First-principles data

compound & symmetry & system & method & remark & result \\
\hline
initially bare, fully dehydroxylated (siloxane-bridged) α-quartz SiO$_2$(0001) after loss of 3.5 O/nm² and uptake of 2 F per O lost & - & reaction O(surface) + 2 HF(g) → 2 F(surface) + H2O(g), 1.44 nm² supercell & rev-vdW-DF2//r2SCAN+rVV10 & not checked against measurements; a rebuilt layer, which a real surface needn't reach & average reaction energy from 2.8 per nm² to this coverage -1.65 eV \\
a single Mn adatom at a close-packed step of Rh(100) & - & - & RPBE & the same calculation in r2SCAN+rVV10 missed its lab check on metal adatoms & adsorption energy of the adatom attached to the step from the lower terrace, free-atom reference (negative = bound) -3.884 eV \\
a-ZrO$_2$/a-Al$_2$O$_3$ interface with a nearby oxygen vacancy & - & a-Al$_2$O$_3$ side, 4.1 Å from interface 1, site with 3 Al nearest neighbors & hybrid DFT (HSE06) & one site in one model; a nearby site is lower; a lower state of another sort isn't counted; includes a wider rearrangement of the stack; not converged with the cell's size; a lower structure may be missing; this method missed its lab check; includes rebonding & vertical defect level above the valence band edge of amorphous ZrO$_2$, charge state +1 to +2 2.31 eV; reorganisation energy released in charge state +2 after vertical charge transition from +1 1.87 eV; mass-weighted structural difference between the equilibrium geometries in charge states +2 and +1 21.5 amu^½ Å \\
amorphous InGaZnO$_4$ generated with a cooling rate of 3 K/ps & - & Ga atom (bonded to 4 O; 3.30 Å from the defect) at an O vacancy holding two H (charge +2; as one H on metal and a hydroxyl; the missing O was bonded to 2 In and 2 Zn; nearest metals In at 2.1 Å, In at 2.1 Å, Zn at 2.2 Å, Zn at 2.5 Å and Ga at 3.4 Å) & HSE06 on r2SCAN geometries & such values missed their lab check; a learned potential made the glass & ⁷¹Ga quadrupolar coupling constant C_Q 12.0 MHz \\
monoclinic HfO$_2$(010) sandwiched between TiN(001) electrodes with an excess of 7.5 O atoms/nm² & - & Ti atom (bonded to 3 O at 1.85 to 2.17 Å, 3 N at 2.05 to 2.63 Å and 1 F at 2.47 Å; bonded to the added F; 0.9 Å outside the electrode's outer plane) at interstitial F (0.6 Å outside the electrode's outer plane) in a stack & PBEsol ΔSCF on r2SCAN geometries & atoms' shifts narrowly missed their lab check; one small model of the interface; includes a wider rearrangement of the stack; atoms move off their sites & Ti 2p3/2 core-electron binding energy (CEBE) from the Fermi level, with one-line calibration to experiment 456.64 eV; Ti 2p core-level shift relative to the mean binding energy inside the defect-free electrode 1.07 eV; Ti 2p core-level shift in the initial-state approximation, relative to the average for atoms inside the electrode in the absence of the defect 0.80 eV; total minus initial-state Ti 2p core-level shift, both measured from the mean line inside the electrode in the defect-free model 0.27 eV \\
aluminum oxide Al$_2$O$_3$ & R-3c & (01-12) cleavage through a layer of substitutional Si on Al sites, corundum-type structure, 2.05 Si per nm² or 1 per 2 primitive cells of the plane, neutral cell, cut between atomic planes 1.35 Å apart, with O outermost on both sides & DFT (r2SCAN) & - & rigid decohesion energy at an opening of 2.2 Å 4.371 J m-2; energy per unit area to pull the two halves far apart without relaxation 4.582 J m-2 \\
Mo & Im-3m & F_Mo–N_i pair (with F off-center), supercell size: 108 sites & RPBE on rescaled r2SCAN geometries & not checked against measurements; may include binding to the vacancy beside F; the interaction reaches far, so further shells and periodic images may matter & E$_b$ of the most stable configuration found (E$_b$ > 0 for attraction) 1.722 eV \\
the gas-phase dissociative ionization e⁻ + SeH(hmds) → SeH + hmds⁺ (rearranged) + 2 e⁻ & - & hmds: bis(trimethylsilyl)amido & B2GP-PLYP-D3(BJ)//ωB97X-D3(BJ) & not checked against measurements & thermochemical threshold E$_{th}$(0 K) 8.14 eV \\
a-LaAlO$_3$ & - & reaction Al-O + CH3OH → Al-OCH3 + H-O of one molecule with one Al-O bond, mean from a sample of 2 typical bonds & r2SCAN on r2SCAN+rVV10 geometries & barely checked against measurements; a learned potential made the glass; probably about 0.2 eV too low, to judge by coupled cluster on molecules; the search is unsure in glasses with a metal; many such bonds gave no path; the molecule may have easier ways to react; at some sites the attacked bond doesn't fully break; at some sites a higher saddle may lie on the way & energy of the transition state with respect to the separated reactants (free molecule and glass) 3.45 eV \\
trivalent Si center back-bonded to two N atoms and one O atom near the Si(001)/Si$_4$O$_5$N$_2$ interface & - & 1.9 Å into the amorphous Si4O5N2 from interface 1, total charge 0, reaction: Si-H + H2S → Si-SH + H2 & r2SCAN+rVV10 & one path at one site in one model; an end point may not be fully relaxed; the products have a lower arrangement; not checked against measurements & reverse activation energy 1.98 eV; reaction energy 0.21 eV \\
HfO$_2$:La (Pca2₁, 12.5% cation-site substitution, 3.12% of O sites vacant for charge balance) & - & film orientation (111), biaxial strain 0%, one Hf$_{28}$La$_4$O$_{62}$ SQS, switching path: uniform, via Pbcm, oxygen through the cation planes & r2SCAN+rVV10 & includes an atom's hop to another site & average anion displacement relative to the cations 0.814 Å; effective charge of an anion over its travel -2.02 e \\
slab model of the antipolar orthorhombic Pbca Hf$_{0.5}$Zr$_{0.5}$O$_2$ (100) surface (free-standing, 6 cation layers) & - & indices in the a, b, c = 10.0, 5.2, 5.1 Å setting, Hf/Zr alternating plane by plane, after adsorption of 2 NH$_3$ per side per 27 Å² cell & HSE06 on r2SCAN+rVV10 geometries & not checked against measurements; sensitive to the arrangement of H & magnitude of the vacuum-level offset between the two faces 0.00 eV \\
inward O transport at the δ-Ni$_2$Si(100) surface terminated by Ni & - & axis convention b < a < c, θ(O) = 1.9 nm⁻², hop from the preferred site 0–2.15 Å deep to the preferred site 2.15–4.3 Å deep & r2SCAN+rVV10 on rescaled rev-vdW-DF2 geometries & not checked against measurements; a whole plane shifted sideways, so it may depend on the slab's size; a lower route may have been missed; not the effective barrier, as the route passes a lower minimum that would trap the atom & energy of the saddle point relative to the starting site, without zero-point energy 1.62 eV \\
amorphous In-Ga-Zn-O (In:Ga:Zn = 3:1:1) & - & In atom (neighbours O at 2.11, 2.15, 2.29, 2.34 and 2.60 Å; H at 1.94 Å; nearest metal Ga at 3.38 Å; 1.94 Å from the defect) at an O vacancy holding two H (charge 0; as two H on metals; the missing O was bonded to 4 In; nearest metals In at 2.1 Å, In at 2.2 Å, In at 2.4 Å, In at 2.6 Å and In at 3.8 Å) & r2SCAN ΔSCF & not checked against measurements; a learned potential made the glass; the structure isn't a minimum in HSE06 & In 3d core-level binding energy shift relative to the In average in the defect-free film 0.49 eV \\
gallium on the silicon site near the interface of Si$_3$N$_4$ on polar-face Al$_{0.25}$Ga$_{0.75}$N & - & 1.7 Å into a-Si$_3$N$_4$ from interface 1, where Si$_3$N$_4$ meets the metal-polar (0001) face of Al$_{0.25}$Ga$_{0.75}$N, site with 4 bonds to N & hybrid DFT (HSE06) & one site in one model; this method missed its lab check & thermodynamic charge transition level ε(0/-1) referenced to the Al$_{0.25}$Ga$_{0.75}$N valence band maximum 1.01 eV; energy from the 0/-1 defect transition level up to the Al$_{0.25}$Ga$_{0.75}$N CBM 2.71 eV; trap energy E$_T$ − E$_V$ for the 0/-1 transition, with respect to the a-Si$_3$N$_4$ valence band 0.34 eV; CTL (0/-1) depth below the a-Si$_3$N$_4$ CBM 4.10 eV \\
the reaction Rh(CH2CHCH2)(CO)2* → Rh(CO)2* + CH2CHCH2* on Si-terminated MnP-type RhSi(011) (axes b < a < c) precovered with 7.6 CH3 per nm² & - & 1.58 nm² cell & r2SCAN+rVV10//rev-vdW-DF2 & the same calculation in rev-vdW-DF2 missed its lab check on clean surfaces' barriers; the layer rearranges into a higher form than its reference, and a lower one may exist; the saddle has no imaginary mode on a rigid slab; the search may have missed a lower arrangement of the layer & forward activation barrier from the adsorbed reactant 0.30 eV \\
amorphous In-Zn mixed oxide with a molar In-to-Zn ratio of 1:2 & - & O atom (bonded to 1 In and 3 Zn at 1.93 to 2.23 Å), defect-free, melt-quenched sample 4 & HSE06 on r2SCAN geometries & such values missed their lab check; a learned potential made the glass & ¹⁷O C_Q 2.71 MHz \\
homogeneous gas-phase silylation step MoO$_2$I$_2$ + SiH$_2$Cl$_2$ → MoO$_2$(SiHCl$_2$)I + HI & - & - & transition-state theory with Eckart tunneling on CCSD(T)//ωB97X-D3(BJ) & not checked against measurements; its basis overbinds saddles with such heavy atoms, so the barrier is probably too low & log10(k$_∞$/cm³ molecule⁻¹ s⁻¹) at 100 °C -37.1; log10(k$_∞$/cm³ molecule⁻¹ s⁻¹) at 200 °C -32.4; log10(k$_∞$/cm³ molecule⁻¹ s⁻¹) at 300 °C -29.3; log10(k$_∞$/cm³ molecule⁻¹ s⁻¹) at 400 °C -27.1 \\
wurtzite AlN & P63mc & O on N's site next to interstitial H, net spin 1 μB at charge +1 and 0 μB at charge 0 & DD-r2SCAN & one charge is never the lowest (negative U) & generalised configuration coordinate offset ΔQ between the +1 and 0 charge states 1.56 amu^½ Å; max. atomic displacement, +1/0 0.33 Å \\
single Ca atom on freestanding GaS monolayer with one S vacancy in the top S layer & - & adsorption site on approach from below & r2SCAN+rVV10 & this method missed its lab check & height above the mid-plane of the sheet -3.93 Å \\
Al substituting for Ru at the coincidence interface of RuAl(110) with N-terminated TiN(111) & - & one antisite atom per 1.64 nm², matched at 13:21 surface cells, rotated by 11.3°, TiN strained by 1.7% and -1.2% & RPBE & not checked against measurements; an idealized interface, with no sites tried inside the TiN & impurity segregation energy at the most favourable site with respect to a substitutional lattice site in bulk RuAl (negative = exothermic) -1.15 eV \\
Ru & Fm-3m & under a constant hydrostatic pressure of 4 GPa, in tension along [111], other stresses relaxed, stress and strain counted from the hydrostatic state & DFT (r2SCAN) & past the first instability in r2SCAN & strain enthalpy at 5% tensile strain 59.3 meV/atom; strain enthalpy at 7.5% tensile strain 125.9 meV/atom; strain enthalpy at 10% tensile strain 210.1 meV/atom; strain enthalpy at 12.5% tensile strain 306.8 meV/atom; strain enthalpy at 15% tensile strain 411.6 meV/atom; strain enthalpy at 17.5% tensile strain 520.4 meV/atom \\
La/Ta co-substituted Pca2₁ HfO$_2$ (La on 6.25% of cation sites, Ta on 6.25% of cation sites) & - & film orientation (001), biaxial strain 0%, one Hf$_{28}$La$_2$Ta$_2$O$_{64}$ SQS, switching path: uniform, via Pbcm, oxygen through the cation planes & HSE06 on r2SCAN+rVV10 geometries & - & calculated band-gap energy (at the transition state) 5.22 eV \\
step in which adsorbed CH$_3$ and adsorbed O react to give adsorbed CH$_2$ and adsorbed OH on Ir(100) & - & - & rev-vdW-DF2 & - & breaking C-H bond distance at the TS 1.32 Å; H-O separation at the saddle point for the nascent bond 1.36 Å; transition-state imaginary-mode wavenumber with immobile slab atoms, sign dropped 1456 cm-1; net atomic Bader charges summed over the adsorbate in the transition state -0.78 e; zero-point energy correction to the forward activation energy -0.12 eV \\